When Co$_{2}$ZrSi$_{2}$ [#139] is calculated with PBEsol, the ΔH$_{f}$ is -0.88 eV per atom.

When a two-dimensional (2D) nanosheet of B$_{2}$CTe [#156] (3 layers thick) is calculated with rev-vdW-DF2 (remark: doubtful), the vacuum work function is 3.24 eV.

We ran TPSS on Ge$_{4}$BiSb$_{3}$Se$_{10}$ [#6] (remark: doubtful: it includes the strain energy of another functional's geometry) and found that its ΔE$_{mix}$ vs. Cm Ge$_{2}$Sb$_{2}$Se$_{5}$ and Cm Ge$_{2}$Bi$_{2}$Se$_{5}$ is 1.561 meV/atom.

When a (110) slab of gamma-CuCl (3.8 Å thick film) is calculated with r2SCAN+D3(BJ) (remark: doubtful: it includes the strain energy of another functional's geometry), the surface energy is 0.27 J/m^2.